Calculated properties

formula, symmetry, case, theory, remark, result
yttrium aluminum garnet (Y3Al5O12), -, interstitial chromium atom (Cr_i), DD-RSH-CAM, -, "shortest Cr–O bond length, q = +5 1.59 Å; shortest Cr–O bond length, q = +4 1.75 Å; shortest Cr–O bond length, q = +3 1.82 Å; shortest Cr–O bond length, q = +2 1.90 Å; shortest Cr–O bond length, q = +1 1.92 Å"
"Si(111)(2×2) + 3.9 I/nm², adsorbed on the bare adatom–rest-atom surface", -, 1.53 nm^2 surface supercell, HSE06//r2SCAN+rVV10, "a rebuilt layer, which a real surface needn't reach; r2SCAN+rVV10 missed its lab check on level shifts", "ΔV_vac relative to the unmodified surface, referenced to the bulk-like potential in the slab interior 0.34 eV"
the gas-phase silylation BBr3 + Si2Cl6 → BBr2SiCl3 + SiBrCl3, -, -, PW6B95-D3(BJ)//ωB97X-D3(BJ), not checked against measurements, ΔH‡(298 K) relative to separated reactants on the singlet surface 210.4 kJ/mol
reaction Rh(CH2CHCHCH2)(Cp)* → Rh(Cp)* + CH2CHCHCH2* on Rh(111) precovered with 10.2 O per nm², -, cell cross-section 1.57 nm^2, RPBE//rev-vdW-DF2, "an adsorbate's ring lies on the surface, and has nearly left its metal; DFT didn't follow the whole path; the reactant is unbound in this method, so this means little; the top lies below the separated reactants or products", "E_TS − E_IS, with the adsorbed reactant as initial state -0.42 eV"
amorphous In-Ga-Zn oxide (In:Ga:Zn = 2:1:1), -, "O atom (bonded to 2 In and 1 Ga; 2.51 Å from the defect) at an O vacancy holding one H (charge -1; as H on metal; the missing O was bonded to 1 In, 1 Ga and 1 Zn; nearest metals Ga at 1.5 Å, In at 1.9 Å, Zn at 2.4 Å, Ga at 3.4 Å and Ga at 3.6 Å)", r2SCAN, "such values missed their lab check; a learned potential made the glass; it may ionize in a larger cell; metals trap two of the electrons, and in HSE06 such forms are almost never as stable as charge +1", ¹⁷O quadrupole coupling constant (C_Q) 2.54 MHz; asymmetry parameter η of the electric field gradient tensor 0.64
homogeneous gas-phase protolytic reaction between RuF5 and HI producing RuF4I and HF, -, -, transition-state theory with Eckart tunneling on ωB97M-V//ωB97X-D3(BJ), "this method missed its lab check on rates; in ωB97M-V at 300 °C it's limited by collisions, so only an upper bound; overstated, as the saddle lies below the reactants", log10 of the high-pressure-limit rate constant (cm³ molecule⁻¹ s⁻¹) at 100 °C -9.6; log10 of the high-pressure-limit rate constant (cm³ molecule⁻¹ s⁻¹) at 200 °C -9.6; log10 of the high-pressure-limit rate constant (cm³ molecule⁻¹ s⁻¹) at 300 °C -9.6; log10 of the high-pressure-limit rate constant (cm³ molecule⁻¹ s⁻¹) at 400 °C -9.8
4H-SiC, P63mc, "B on C's site next to vanadium (V, which isn't a vacancy) on Si's site, 4H polytype, charge -1, spin 1/2, on the quasi-cubic site of C and the quasi-cubic site of Si, about Cs symmetry, nucleus: V with 3 C at 1.97 to 1.98 Å and 1 B at 2.00 Å, part of the defect and with the most spin", r2SCAN on HSE06 geometries, not checked against measurements; a mean over unlike nuclei or directions; sensitive to the k-mesh, ⁵¹V nuclear quadrupole coupling constant (NQCC) -6.12 MHz
copper, Fm-3m, "V-N pair (V on Cu's site and interstitial N), cell with 108 lattice sites, defect–defect distance 3.04 Å, 3 bridging host atoms, N 6-fold coordinated to Cu", r2SCAN, -, magnetic moment on the V atom 2.18 μ_B; magnetic moment on the N atom 0.02 μ_B
adlayer of atomic N on Al/Cu-terminated θ-CuAl2(101), -, cell cross-section 1.41 nm^2, RPBE//rev-vdW-DF2, not checked against measurements; the surface itself rearranges, "average formation energy per adsorbate at a coverage of 0.7 nm⁻², relative to gas-phase N2 -0.67 eV; average formation energy per adsorbate at a coverage of 4.3 nm⁻², relative to gas-phase N2 -0.50 eV; average formation energy per adsorbate at a coverage of 6.4 nm⁻², relative to gas-phase N2 -0.50 eV"
Al(CH3)2Cl adsorbed on Al/Ir-terminated IrAl(110) precovered with 7.8 CH3 per nm², -, 1.02 nm² cell, rev-vdW-DF2, -, length of the Al–C bond in the adsorbed state 1.96 Å; length of the Al–Cl bond in the adsorbed state 2.17 Å
O-precovered Mo(110) (11.4 O per nm²) with adsorbed Mo(CH2CHCHCH2)3, -, cell cross-section 1.75 nm^2, optB88-vdW//rev-vdW-DF2, the same calculation in rev-vdW-DF2 missed its lab check on clean surfaces; the layer has a lower arrangement that the search missed, E_ad (negative = bound) -2.07 eV
beta-silicon nitride, -, "missing nitrogen atom complexed with hafnium substituting for silicon (V_N–Hf_Si), energetically preferred configuration in each charge state", DD-r2SCAN, not checked against measurements, "V_rel (q = -1, E_F = VBM) 8.7 Å^3; relaxation volume of the defect with charge -1, electron chemical potential at the CBM 6.4 Å^3; ∂E^f/∂ε_biax, (001) plane, tensile ε > 0, q = -1, E_F = VBM -241 meV/%; strain derivative of the defect formation energy for uniaxial stress along [100] (tensile strain positive), charge state -1, E_F at the VBM, minimum over defect orientations -130 meV/%; maximum strain derivative of the defect formation energy over orientations, uniaxial tension along [100], charge state -1, Fermi level at the VBM -36 meV/%"